Simulation summary

PBE+D3(BJ) predicts that ScAgBr4 [P2/m] has a mean distance d_avg of the 3 nearest atoms from the Br site of 2.765 Å.